intermetallic Y4Pt3Ga [No. 25], +2% biaxial strain in the (001) plane
functional: HISS+SOC
theoretical band gap: 0.00 eV

intermetallic CoPt2Ni8 [No. 12]
functional: PBEsol+DMFT
largest lasting moment of a d shell in the paramagnet: 1.467 μB
largest instantaneous moment of a d shell: 1.826 μB
mass enhancement of the quasiparticles: 2.574

monoclinic benzene (C6H6) [No. 14], at 1 GPa
functional: DFT-LDA
mean electron effective mass: 1.07 m_e

CrHfCN [Imma]
functional: MACE-MPA-0 (machine-learned potential)
energy relative to the I-4m2 order: 3.594 meV/atom

cesium lithium rhodium oxide (Cs2Li2RhO4) [No. 71], +2% biaxial strain in the (001) plane
functional: PET-OMat-S (machine-learned potential)
volume: 17.2 Å³/atom

sodium gallium iodide (Na3GaI4) [No. 139], -3% uniaxial strain along [110]
functional: r²SCAN
energy relative to the unstrained cell: 2.206 meV/atom
uniaxial stress, positive in tension: -0.665 GPa

Zn2Hg2SSe3 [R3m]
functional: GGA-PBEsol
bulk modulus: 59 GPa

Nb5V2 [R-3m]
functional: PET-OMat-S (machine-learned potential)
volume: 17.0 Å³/atom